Simulation summary

r2SCAN+rVV10 with independent particles and HSE06's gap predicts that BaYCuSe3 in Cmcm (gap: HSE06, wavelength: 589, thickness: 500) has a high-frequency dielectric constant ε∞ in the independent-particle approximation of 6.52.
r2SCAN with independent particles and HSE06's gap predicts that ZnPdTeO6 in P312 (gap: HSE06, wavelength: 589, thickness: 500) has a high-frequency dielectric constant ε∞ in the independent-particle approximation of 5.45.